First-principles data

Q: What does rVV10 give for a 2D slab of WSTe in Pmma, orthorhombic (1-layer-thick film)?
A: The cleavage energy Ecl is 0.5 J m-2.

Q: What does r2SCAN+D3(BJ) give for a 2D slab of KC2N5H4O6 in P1, triclinic (2-layer-thick film)?
A: The cleavage energy Ecl is 0.6 J m-2.

Task: estimate the vdW-DF-cx result for a 2D slab of PbClI in P3m1, trigonal (1-layer-thick film).
Answer: cleavage energy Ecl 0.3 J m-2

Task: estimate the r2SCAN+D3(BJ) result for a 2D slab of GaGeSe in R-3m, rhombohedral (1-layer-thick film).
Answer: cleavage energy Ecl 0.3 J m-2